PBEsol run on β-Ga2O3 (C2/m), Sc on Ga's site, octahedral Ga site, neutral finished: d_Sc–O (3 nearest O) = 2.03 Å, longitudinal force constant ΦL(Sc–O) for the 3 O atoms nearest to Sc = 7.1 eV/Å², 4th shortest Sc–O interatomic distance = 2.13 Å, spring constant along the line from scandium to the 4th closest oxygen atom = 3.9 eV/Å², Sc–O distance (5th to 6th nearest O atoms) = 2.17 Å, Sc–O stretching force constant for the 5th to 6th nearest O atoms = 2.6 eV/Å²
HSE06 run on cassiterite (SnO2), scandium-for-tin substitution, net charge -1 e finished: d_Sc–O (6 nearest O) = 2.10 Å, longitudinal force constant ΦL(Sc–O) for the 6 O atoms nearest to Sc = 3.8 eV/Å²
PBEsol run on monoclinic HfO2 (P21/c), Sc on Hf's site, charge -1 finished: 5th shortest Sc–O interatomic distance = 2.21 Å, spring constant along the line from scandium to the 5th closest oxygen atom = 1.0 eV/Å², 6th shortest Sc–O interatomic distance = 2.25 Å, spring constant along the line from scandium to the 6th closest oxygen atom = -0.4 eV/Å², 7th shortest Sc–O interatomic distance = 2.28 Å, spring constant along the line from scandium to the 7th closest oxygen atom = -0.2 eV/Å²
HSE06 run on rock salt MgO, scandium-for-magnesium substitution, net charge +1 e finished: d_Sc–O (6 nearest O) = 2.09 Å, longitudinal force constant ΦL(Sc–O) for the 6 O atoms nearest to Sc = 3.9 eV/Å²